## BaO₂ (space group Pnma)
r2SCAN+rVV10 results
crystallographic density Dx: 5.74 g/cm3
cohesive energy (E_coh): 4.79 eV atom⁻¹
measured: BaO2 (tetragonal, I4/mmm): density = 5.43 g/cm³

## AlMg₂CuTe₄ (space group I4̄2m), Hᵢ
r2SCAN+rVV10, against HSE06's band edges results
donor level below the CBM: 1.56 eV
acceptor transition level relative to the valence band maximum: 0.98 eV
trap depth of the deepest defect level, relative to the nearest band edge: 0.98 eV
formation energy of H_i⁺ at the VBM: 0.85 eV

## Cd5(SH)S4Cl (space group Pmn21)
G0W0@r2SCAN results
calculated Eg (G0W0): 2.64 eV

## AlZr₂Ge₂Sb (space group Cmcm)
r2SCAN results
magnetic moment: 0.0 Bohr magnetons per atom

## Ga₂Be₆Cd₂₇S₃₅ (space group P1)
r2SCANh results
calculated fundamental gap including spin–orbit effects: 1.09 eV
decomposition energy (negative if stable): 51 meV/atom

## Mo₂FeNiBa₄O₁₂(101) surface (space group P4/mmm)
learned potential, on a structure that it relaxed and DFT didn't results
MLIP adsorption energy of O (MLIP-relaxed structure, no DFT relaxation): 0.79 eV
MLIP adsorption energy of CO at the MLIP-relaxed geometry, without DFT relaxation: -1.50 eV
MLIP-predicted ΔE_O* − ΔE_CO* on a structure relaxed with the MLIP only: 2.30 eV

## AlZnCu₄ (space group Amm2)
r2SCAN results
crystallographic density Dx: 7.87 g/cm3
decomposition energy (negative if stable): 18 meV/atom
cohesive energy (E_coh): 3.59 eV atom⁻¹
DOS at the Fermi level: 0.28 per eV per atom

## Pd₄Mg₃Si(110) surface (space group P4/mmm)
r2SCAN results
work function: 4.2 eV

## ZnNi₄Zr (space group F4̄3m), Cᵢ
r2SCAN results
binding energy of a single interstitial C atom: -2.00 eV
relaxation volume Ω_rel of an interstitial carbon atom: 7.9 Å^3
M_tot(host cell + one C atom) − M_tot(host cell): 0.00 μB

## SrLaAlTiO6 (space group F-43m)
TASK results
calculated TASK band gap indirectness (E_dir − Eg): 0.00 eV

## GaTa₁₃CsTe₄(001) surface (space group Pmmm)
r2SCAN results
remark: on (001), next to Cs and Ta
dissociative chemisorption energy of H₂ with fragments on neighbouring sites at the r²SCAN level: 1.58 eV

## VTi₇MgLu₁₅O₄₀ (space group P1)
r2SCANh results
magnetic moment: 0.0 Bohr magnetons per atom